Simulation summary

Task: estimate the r2SCAN result for Al11MnSr (#12).
Answer: electric field gradient Vzz at Sr -2.31 ×10²¹ V/m², η of the EFG at Sr 0.20, magnitude of the Sr quadrupole coupling constant 17.1 MHz, frequency of the uppermost Sr NQR line 2.83 MHz, electric field gradient Vzz at Mn 1.50 ×10²¹ V/m² and η of the EFG at Mn 0.02

Task: estimate the r²SCAN+rVV10 result for GaFrP (#71).
Answer: electric field gradient Vzz at P -3.20 ×10²¹ V/m² and η of the EFG at P 0.54

Task: estimate the r2SCAN result for Au6Pd12Zr (#148).
Answer: electric field gradient Vzz at Zr -1.32 ×10²¹ V/m², η of the EFG at Zr 0.00, magnitude of the Zr quadrupole coupling constant 5.60 MHz and frequency of the uppermost Zr NQR line 1.68 MHz

Task: estimate the r²SCAN+rVV10 result for C6H6BrNO2 (#14).
Answer: electric field gradient Vzz at N 1.66 ×10²¹ V/m², η of the EFG at N 0.41, magnitude of the N quadrupole coupling constant 0.819 MHz, frequency of the uppermost N NQR line 0.697 MHz, electric field gradient Vzz at Br -7.23 ×10²¹ V/m² and η of the EFG at Br 0.39

Q: What does r²SCAN+rVV10 give for C15H13FN2S (P-1)?
A: The electric field gradient Vzz at S is -27.0 ×10²¹ V/m², the η of the EFG at S is 0.64, the magnitude of the S quadrupole coupling constant is 45.3 MHz, the frequency of the uppermost S NQR line is 24.2 MHz, the electric field gradient Vzz at F is 27.2 ×10²¹ V/m² and the η of the EFG at F is 0.17.

Q: What does r2SCAN give for Au3MgLa2Ge4 (#115)?
A: The electric field gradient Vzz at La is 6.11 ×10²¹ V/m², the η of the EFG at La is 0.21, the magnitude of the La quadrupole coupling constant is 30.4 MHz, the frequency of the uppermost La NQR line is 6.49 MHz, the electric field gradient Vzz at Mg is -1.01 ×10²¹ V/m² and the η of the EFG at Mg is 0.00.

Q: What does r2SCAN give for RhNiMg2 (#123)?
A: The electric field gradient Vzz at Mg is 0.15 ×10²¹ V/m², the η of the EFG at Mg is 0.00, the magnitude of the Mg quadrupole coupling constant is 0.724 MHz, the frequency of the uppermost Mg NQR line is 0.217 MHz, the electric field gradient Vzz at Ni is -2.27 ×10²¹ V/m² and the η of the EFG at Ni is 0.00.

Task: estimate the r2SCAN result for Sc6PTe3S2 (C2/m).
Answer: electric field gradient Vzz at P -0.17 ×10²¹ V/m², η of the EFG at P 0.07, electric field gradient Vzz at S -1.05 ×10²¹ V/m², η of the EFG at S 0.04, magnitude of the S quadrupole coupling constant 1.77 MHz and frequency of the uppermost S NQR line 0.885 MHz

Q: What does r2SCAN give for Sn4ZnPd3La2 (#115)?
A: The electric field gradient Vzz at La is 5.45 ×10²¹ V/m², the η of the EFG at La is 0.53, the magnitude of the La quadrupole coupling constant is 27.1 MHz, the frequency of the uppermost La NQR line is 5.64 MHz, the electric field gradient Vzz at Zn is -2.60 ×10²¹ V/m² and the η of the EFG at Zn is 0.00.

Q: What does r2SCAN give for GaZn8Au4 (#25)?
A: The electric field gradient Vzz at Ga is 3.76 ×10²¹ V/m², the η of the EFG at Ga is 0.31, the magnitude of the Ga quadrupole coupling constant is 15.5 MHz and the frequency of the uppermost Ga NQR line is 7.89 MHz.

Q: What does r²SCAN+rVV10 give for C17H16BrNO3S (#2)?
A: The electric field gradient Vzz at N is -10.7 ×10²¹ V/m², the η of the EFG at N is 0.14, the magnitude of the N quadrupole coupling constant is 5.27 MHz, the frequency of the uppermost N NQR line is 4.14 MHz, the electric field gradient Vzz at S is 5.98 ×10²¹ V/m² and the η of the EFG at S is 0.17.

Q: What does r²SCAN+rVV10 give for C7H3NO6U (#14)?
A: The electric field gradient Vzz at U is 107 ×10²¹ V/m², the η of the EFG at U is 0.17, the electric field gradient Vzz at N is -7.34 ×10²¹ V/m², the η of the EFG at N is 0.20, the magnitude of the N quadrupole coupling constant is 3.63 MHz and the frequency of the uppermost N NQR line is 2.90 MHz.